V2PdSi2 in P4/mbm, -1.5% isotropic strain within the (001) plane / DFT-r2SCAN / lattice strain Δd/d0 of the (001) planes 1.965 %
Nb4VRh5 in P4/mmm, -0.75% isotropic strain within the (001) plane / DFT-r2SCAN / lattice strain Δd/d0 of the (001) planes 0.671 %